Calculated properties

ωB97M-V/SMD//B3LYP-D4 predicts that In-As bond breaking by acid hydrolysis (H$_{3}$O⁺, aqueous) in the InCl$_{2}$(H$_{2}$O)-AsH$_{2}$ cluster model of InAs (hydrolytic pathway, 1 M etchant, 3 added explicit waters) (remark: this method missed its lab check; includes the metal's uptake of water; the metal may hold too few waters) has an electronic energy of the entrance-channel complex relative to the separated-reactant asymptote of -46.8 kJ mol⁻¹, an electronic energy of the first transition state relative to the separated reactants (H transfer) of 17.8 kJ/mol, an electronic energy of the intermediate relative to the separated reactants (with the bond whole and no new group other than water on the metal) of -54.7 kJ/mol and an electronic energy of the exit-channel complex relative to the separated-reactant asymptote of -43.3 kJ mol⁻¹.
ωB97M-V/SMD//B3LYP-D4 gives the aqueous cleavage of the Ge-O bond of Ge(OH)3-OSiH3 (a cluster model of SiGe's oxide) by two HF (extra explicit H2O: 3, etchant: 1 mol/L, preassociated, mechanism: associative) (remark: this method missed its lab check) an electronic energy of the entrance-channel complex relative to the separated-reactant asymptote of -39.7 kJ mol⁻¹, an electronic energy of the first transition state (Ge–F bond formation with hydrogen transfer) with respect to the isolated reactants of -34.9 kJ mol⁻¹, an electronic energy change from the separated reactants to the first intermediate (adduct) of -55.8 kJ mol⁻¹, an electronic energy of the second transition state (2 hydrogen transfers) with respect to the isolated reactants of -46.6 kJ mol⁻¹, an electronic energy ΔE of intermediate 2 (adduct) referenced to the free reactants of -71.4 kJ mol⁻¹ and an electronic energy of the third transition state relative to the separated reactants (Ge-F forms and H transfer) of -36.9 kJ/mol.
ωB97M-V/SMD//B3LYP-D4 gives the aqueous cleavage of the Si-N bond of Si(OH)3-NH2 (a cluster model of silicon nitride) by NH2OH (by its O) (3 further explicit waters, etchant at 1 mol/L, associative path) (remark: this method missed its lab check) an electronic energy of the entrance-channel complex relative to the separated-reactant asymptote of -44.1 kJ mol⁻¹, an E$_{el}$(TS1, Si-O formation) − E$_{el}$(separated reactants) of -28.6 kJ mol⁻¹, an electronic energy change from the separated reactants to the first intermediate (adduct) of -46.5 kJ mol⁻¹, a TS2 electronic energy (H transfer, vs. free reactants) of -40.0 kJ mol⁻¹, an electronic energy ΔE of intermediate 2 (adduct) referenced to the free reactants of -74.2 kJ mol⁻¹ and an electronic energy of the third saddle point (Si-N breaking) relative to the separated-reactant limit of -47.6 kJ mol⁻¹.
ωB97M-V/SMD//B3LYP-D4 predicts that In-O bond breaking by HF(aq) in In$_{2}$O$_{3}$ modeled as an InF$_{2}$(H$_{2}$O)-OIn(OH)$_{2}$(H$_{2}$O) cluster (plus 3 explicit H2O, etchant conc. 1 M, route beginning with attachment of the incoming group to the metal) (remark: this method missed its lab check; includes the metal's uptake of water; the metal may hold too few waters; forms with a further bridge, which can be much lower, were left out) has an electronic energy of the entrance-channel complex relative to the separated-reactant asymptote of -145.2 kJ mol⁻¹, an E$_{el}$(TS1, In-F formation) − E$_{el}$(separated reactants) of -121.9 kJ mol⁻¹, an electronic energy change from separated reactants to the intermediate in which the metal has gained a ligand other than water and the bond is still intact of -177.3 kJ mol⁻¹, an electronic energy of TS2 (In-O bond cleavage and H transfer) relative to the separated reactants of -128.2 kJ mol⁻¹ and an electronic energy of the exit-channel complex relative to the separated-reactant asymptote of -128.2 kJ mol⁻¹.
ωB97M-V/SMD//B3LYP-D4 gives the aqueous cleavage of the Si-O bond of SiF-O at a corner of the cage Si4O6, whose other corners bear H (a cluster model of SiO2) by H3PO4 (3 further explicit waters, etchant at 1 mol/L, associative path) (remark: this method missed its lab check) an electronic energy of the entrance-channel complex relative to the separated-reactant asymptote of -29.9 kJ mol⁻¹, an E$_{el}$(TS1, Si-O formation) − E$_{el}$(separated reactants) of -30.7 kJ mol⁻¹, an electronic energy change from the separated reactants to the first intermediate (adduct) of -45.7 kJ mol⁻¹, a ΔE$_{el}$(TS2, Si–O formation) vs. separated reactants of -26.0 kJ mol⁻¹, an electronic energy ΔE of intermediate 2 (adduct) referenced to the free reactants of -60.9 kJ mol⁻¹ and an electronic energy of TS3 (H transfer) relative to the separated reactants of -49.9 kJ mol⁻¹.
ωB97M-V/SMD//B3LYP-D4 gives the aqueous cleavage of the Si-Si bond of SiH2(OH)-Si(SiH3)3 (a cluster model of silicon) by HF2⁻ (3 further explicit waters, etchant at 1 mol/L, associative path) (remark: this method missed its lab check) an electronic energy of the entrance-channel complex relative to the separated-reactant asymptote of -39.0 kJ mol⁻¹, a ΔE$_{el}$(separated reactants → TS1, Si–F formation + 2 H transfers) of -20.0 kJ mol⁻¹, an electronic energy change from the separated reactants to the first intermediate (adduct) of -42.0 kJ mol⁻¹, an E$_{el}$(TS2, Si–Si breaking) − E$_{el}$(separated reactants) of -38.5 kJ mol⁻¹, a ΔE$_{el}$(separated reactants → IM2, bond broken and new group on the central atom) of -52.5 kJ mol⁻¹ and an electronic energy of TS3 (H transfer) relative to the separated reactants of -18.9 kJ mol⁻¹.
ωB97M-V/SMD//B3LYP-D4 predicts that the aqueous cleavage of the Ti-O bond of Ti(OH)3-OTi(OH)3 (a cluster model of TiO2) by acid hydrolysis with H3O⁺ (3 further explicit waters, etchant at 1 mol/L, hydrolysis) (remark: this method missed its lab check; includes the metal's uptake of water; the metal may hold too few waters; forms with a further bridge, which can be much lower, were left out) has an electronic energy of the entrance-channel complex relative to the separated-reactant asymptote of -85.7 kJ mol⁻¹, an electronic activation energy ΔE‡ for breaking the Ti–O bond, referenced to infinitely separated reactants of -44.2 kJ mol⁻¹ and an electronic energy of the exit-channel complex relative to the separated-reactant asymptote of -49.1 kJ mol⁻¹.
ωB97M-V/SMD//B3LYP-D4 gives the breaking of the silicon–oxygen bond of SiF$_{3}$–OB(OH)$_{2}$, a molecular model of borosilicate glass, by HF together with the H$_{3}$O⁺ ion in water (extra explicit H2O: 3, etchant: 1 mol/L, preassociated, mechanism: associative) (remark: this method missed its lab check) an electronic energy of the entrance-channel complex relative to the separated-reactant asymptote of -32.5 kJ mol⁻¹, an electronic energy of the first transition state (Si–F bond formation with hydrogen transfer) with respect to the isolated reactants of -30.3 kJ mol⁻¹, an electronic energy change from the separated reactants to the first intermediate (adduct) of -58.5 kJ mol⁻¹, an electronic energy ΔE of intermediate 2 (adduct) referenced to the free reactants of -76.4 kJ mol⁻¹, an electronic energy of the third saddle point (Si-O breaking) relative to the separated-reactant limit of -57.9 kJ mol⁻¹ and an electronic energy of the exit-channel complex relative to the separated-reactant asymptote of -68.2 kJ mol⁻¹.
ωB97M-V/SMD//B3LYP-D4 gives the reaction of the OH⁻ anion with Sn(OH)$_{3}$–OSn(OH)$_{3}$ (model compound for SnO$_{2}$) that cleaves the Sn–O linkage in water (1 further explicit water, etchant at 1 mol/L, hydrolysis) (remark: this method missed its lab check; includes the metal's uptake of water; the metal may hold too few waters; with so few waters the separated reactants lie too high, so the etchant seems too reactive; forms with a further bridge, which can be much lower, were left out) an electronic energy of the entrance-channel complex relative to the separated-reactant asymptote of -209.0 kJ mol⁻¹, an electronic activation energy ΔE‡ for breaking the Sn–O bond, referenced to infinitely separated reactants of -162.9 kJ mol⁻¹ and an electronic energy of the exit-channel complex relative to the separated-reactant asymptote of -162.1 kJ mol⁻¹.
ωB97M-V/SMD//B3LYP-D4 predicts that the aqueous cleavage of the Al-N bond of Al(OH)2(H2O)-NHAl(OH)2(H2O) (a cluster model of AlN) by H2O2 (keeping its O-O bond) (plus 3 explicit H2O, etchant conc. 1 M, route beginning with attachment of the incoming group to the metal) (remark: this method missed its lab check; includes the metal's uptake of water; the metal may hold too few waters; forms with a further bridge, which can be much lower, were left out) has an electronic energy of the entrance-channel complex relative to the separated-reactant asymptote of -79.5 kJ mol⁻¹, an E$_{el}$(TS1, Al-O formation) − E$_{el}$(separated reactants) of -60.0 kJ mol⁻¹, an electronic energy ΔE of intermediate 1 (bond unbroken, new ligand other than H₂O on the metal centre) with respect to the free reactants of -74.6 kJ mol⁻¹, an electronic energy of the second transition state (2 hydrogen transfers) with respect to the isolated reactants of -54.2 kJ mol⁻¹, a relative electronic energy of intermediate 2 with the bond uncleaved and a new ligand other than water at the metal center (separated reactants = 0) of -73.0 kJ mol⁻¹ and an electronic energy at the third saddle point (breaking Al···N bond, transfer of H) with the separated reactants taken as zero of -13.7 kJ mol⁻¹.
ωB97M-V/SMD//B3LYP-D4 gives the aqueous cleavage of the Si-O bond of SiH2(SiH3)-OH (a cluster model of silicon) by F⁻ (1 M etchant, 3 more waters treated explicitly, associative channel) (remark: this method missed its lab check) an electronic energy of the entrance-channel complex relative to the separated-reactant asymptote of -43.6 kJ mol⁻¹, an E$_{el}$(adduct intermediate) − E$_{el}$(separated reactants) of -40.9 kJ mol⁻¹ and an electronic energy of the exit-channel complex relative to the separated-reactant asymptote of -41.0 kJ mol⁻¹.
ωB97M-V/SMD//B3LYP-D4 predicts that Si–Si bond cleavage in the silicon cluster model Si(SiH$_{3}$)F$_{2}$-SiH$_{3}$ by HF and acetic acid in aqueous solution (extra explicit H2O: 3, etchant: 1 mol/L, preassociated, mechanism: associative) (remark: this method missed its lab check) has an electronic energy of the entrance-channel complex relative to the separated-reactant asymptote of -47.8 kJ mol⁻¹, a ΔE$_{el}$(separated reactants → TS1, Si–F formation + 2 H transfers) of -38.4 kJ mol⁻¹, an electronic energy change from the separated reactants to the first intermediate (adduct) of -58.1 kJ mol⁻¹, a ΔE$_{el}$(separated reactants → IM2, bond broken and new group on the central atom) of 8.2 kJ mol⁻¹, a relative electronic energy of TS3 (transfer of 2 H, separated reactants = 0) of 13.9 kJ mol⁻¹ and an electronic energy of the exit-channel complex relative to the separated-reactant asymptote of -164.4 kJ mol⁻¹.
ωB97M-V/SMD//B3LYP-D4 gives the aqueous cleavage of the Si-O bond of SiF3-OSi(CH3)3 (a cluster model of a silylated oxide or low-k film) by H3PO4 (1 M etchant, 3 more waters treated explicitly, associative channel) (remark: this method missed its lab check) an electronic energy of the entrance-channel complex relative to the separated-reactant asymptote of -33.8 kJ mol⁻¹, an E$_{el}$(TS1, Si-O formation) − E$_{el}$(separated reactants) of -31.1 kJ mol⁻¹, an electronic energy change from the separated reactants to the first intermediate (adduct) of -45.2 kJ mol⁻¹, a ΔE$_{el}$(TS2, Si–O formation) vs. separated reactants of -30.1 kJ mol⁻¹, an electronic energy ΔE of intermediate 2 (adduct) referenced to the free reactants of -51.8 kJ mol⁻¹ and an electronic energy of TS3 (H transfer) relative to the separated reactants of -50.3 kJ mol⁻¹.
ωB97M-V/SMD//B3LYP-D4 gives the aqueous cleavage of the Al-O bond of Al(OH)F(H2O)-OAl(OH)2(H2O) (a cluster model of Al2O3) by F⁻ (3 further explicit waters, etchant at 1 mol/L, a path on which the metal first binds the new group) (remark: this method missed its lab check; includes the metal's uptake of water; the metal may hold too few waters; forms with a further bridge, which can be much lower, were left out) an electronic energy of the entrance-channel complex relative to the separated-reactant asymptote of -86.8 kJ mol⁻¹, an electronic energy of the first transition state (Al–F bond formation with hydrogen transfer) with respect to the isolated reactants of -71.5 kJ mol⁻¹, an electronic energy change from separated reactants to the intermediate in which the metal has gained a ligand other than water and the bond is still intact of -127.8 kJ mol⁻¹, a ΔE$_{elec}$ of the Al–O bond-breaking transition state TS2 vs. separated reactants of -92.7 kJ mol⁻¹ and an electronic energy of the exit-channel complex relative to the separated-reactant asymptote of -112.9 kJ mol⁻¹.
ωB97M-V/SMD//B3LYP-D4 predicts that H$_{3}$O⁺-assisted cleavage of the Zr–N bond in Zr(OH)$_{3}$-NH$_{2}$ (a model cluster for the oxidized zirconium nitride surface) by HF in water (reactants plus 3 explicit H2O, preformed etchant complex conc. 1 M, incoming group attaches to the metal first) (remark: this method missed its lab check; includes the metal's uptake of water; the metal may hold too few waters) has an electronic energy of the entrance-channel complex relative to the separated-reactant asymptote of -214.3 kJ mol⁻¹, an E$_{el}$(TS1, Zr-F formation) − E$_{el}$(separated reactants) of -191.2 kJ mol⁻¹, an electronic energy change from separated reactants to the intermediate in which the metal has gained a ligand other than water and the bond is still intact of -256.4 kJ mol⁻¹, a ΔE$_{elec}$ of the Zr–N bond-breaking transition state TS2 vs. separated reactants of -219.3 kJ mol⁻¹ and an electronic energy of the exit-channel complex relative to the separated-reactant asymptote of -261.6 kJ mol⁻¹.
ωB97M-V/SMD//B3LYP-D4 gives the aqueous oxidation of the Si-Ge bond of SiH(GeH3)2-GeH3 (a cluster model of SiGe) by H2O2 (3 further explicit waters, etchant at 1 mol/L, one-step oxidation) (remark: this method missed its lab check) an electronic energy of the entrance-channel complex relative to the separated-reactant asymptote of -23.5 kJ mol⁻¹, an electronic energy of the transition state relative to the separated reactants (Si-O forms, Ge-O forms, Si-Ge breaks, O-O breaks and 3 H transfers) of 96.2 kJ/mol and an electronic energy of the exit-channel complex relative to the separated-reactant asymptote of -446.2 kJ mol⁻¹.